DFT results

At the r2SCAN meta-GGA level, Ag on In's site in InAlP2 in P-4m2 (remark: the spin is unsure) shows an unpaired electron number in the q = 0 state of 2, an unpaired electron number in the q = -1 state of 1, an unpaired electron number in the q = -2 state of 0.0 and an Ag site-projected magnetic moment inside the PAW augmentation sphere, defect charge 0 of 0.23 μ_B.
At the r2SCAN with half a core hole level, an O atom (neighbours Ga at 1.81 Å (which has 4 O), Ga at 1.86 Å (4 O)) in amorphous oxide with a metal composition of In:Ga:Zn = 1:2:1 (defect-free, melt-quenched sample 8, broadened by 1 eV, energy scale aligned to the experimental peak of ZnO) (remark: not checked against measurements; a learned potential made the glass) shows a cross section at the 1st of 4 maxima in the O K-edge NEXAFS spectrum of 0.96 Mb, a maximum cross-section σ_max of O K-edge absorption peak 2 of 4 of 1.01 Mb, a σ_abs at the 3rd of 4 O K-edge peaks of 1.11 Mb and a photoabsorption cross-section σ at O K-edge peak 4 of 4 of 0.45 Mb.